Calculated properties

With r²SCAN, we obtain for a Zn atom (bonded to 4 O at 1.91 to 2.01 Å) in amorphous 1:3:6 indium-gallium-zinc oxide (quenched sample no. 4, free of defects) (remark: such values missed their lab check; a learned potential made the glass) a C_Q(⁶⁷Zn) of -18.7 MHz and an EFG tensor asymmetry of 0.38. With r2SCAN with semicore states, we obtain for a Zn atom (bonded to 5 O at 1.87 to 2.26 Å) in am-InGaZnO₄ (quenched sample no. 5, free of defects) (remark: such values missed their lab check; a learned potential made the glass) a C_Q(⁶⁷Zn) of 28.8 MHz. Calculations on a Zn atom (neighbours O at 1.96, 1.97 and 2.01 Å; H at 1.75 Å; nearest metal Zn at 2.74 Å; 1.75 Å from the defect) at an O vacancy holding one H (charge +1; as H on metal; the missing O was bonded to 1 In and 3 Zn; nearest metals Zn at 1.9 Å, Zn at 2.0 Å, Zn at 2.2 Å, In at 2.4 Å and Zn at 3.0 Å) in amorphous oxide of In and Zn in the atomic ratio 1:1 with LAK on r2SCAN geometries (remark: such values missed their lab check; a learned potential made the glass) yield a C_Q(⁶⁷Zn) of 25.1 MHz and an EFG tensor asymmetry of 0.62. With HSE06 on r2SCAN geometries, we obtain for a Zn atom (bonded to 5 O at 1.93 to 2.31 Å) in amorphous 4:1:1 indium-gallium-zinc oxide (quenched sample no. 1, free of defects) (remark: such values missed their lab check; a learned potential made the glass) a C_Q(⁶⁷Zn) of -21.2 MHz.